{"formula": "MgGa2SiN4", "sg": "I-42m", "case": "C on N's site", "xc": "HSE06", "trap level E_t − E_v (2+/+) [eV]": 0.23, "trap depth E_c − E_t (2+/+) [eV]": 3.96, "trap level E_t − E_v (+/0) [eV]": 0.58, "trap depth E_c − E_t (+/0) [eV]": 3.62, "trap level E_t − E_v (0/-) [eV]": 1.95, "trap depth E_c − E_t (0/-) [eV]": 2.24}
{"formula": "GeS (germanium(II) sulfide)", "sg": "Pmma", "case": "(103) facet, S-terminated, with Ge, S and Ge beneath", "xc": "r²SCAN+rVV10", "surface energy [J/m^2]": 0.31}
{"formula": "(001) KBaAsO₄ surface", "sg": "Pnma", "case": "Ba-terminated, with 2 O beneath", "xc": "r2SCAN", "outward relaxation of surface Ba atoms relative to the slab center [angstrom]": -0.22}
{"formula": "ZrSiO4", "sg": "I41/amd", "case": "F on O's site next to N on O's site", "xc": "r2SCAN", "E_b (F_O⁺ + N_O⁺ ⇌ (F_O–N_O)²⁺, > 0 is attractive) [eV]": -0.24, "E_b (F_O⁺ + N_O⁰ ⇌ (F_O–N_O)⁺, > 0 is attractive) [eV]": 0.21, "E_b (F_O⁺ + N_O⁻ ⇌ (F_O–N_O)⁰, > 0 is attractive) [eV]": 0.61}
{"formula": "(011̄) SrBi₂B₄O₁₀ surface", "sg": "P1̄", "case": "O-terminated, with O and Bi beneath, from the bulk band edges", "xc": "r2SCAN", "electron affinity (EA) [eV]": 2.41}
{"formula": "SiO2", "sg": "P3221", "case": "F migration by the interstitial mechanism, α-quartz, charge -1", "xc": "HSE06", "barrier to migration in the [0 0 1] direction [eV]": 0.27}
{"formula": "Cd0.125Mg0.875GeAs2", "sg": "I-42d", "case": "random alloy", "xc": "r²SCAN+rVV10", "heat of mixing [meV atom⁻¹]": -0.2, "symmetric Margules parameter W [eV per shared site]": -0.006, "density [g/cm³]": 4.37, "V/V_Vegard − 1 [%]": 0.0}
{"formula": "GeSe₂ (germanium(IV) selenide)", "sg": "Fdd2", "case": "Sb on the Ge site, Wyckoff site 16b, x = 0.12, y = 0.14, z = -0.02", "xc": "r²SCAN+rVV10 with HSE06 band edges", "trap level E_t − E_v (+/0) [eV]": 1.21, "trap depth E_c − E_t (+/0) [eV]": 1.27, "trap level E_t − E_v (0/-) [eV]": 1.46, "trap depth E_c − E_t (0/-) [eV]": 1.02}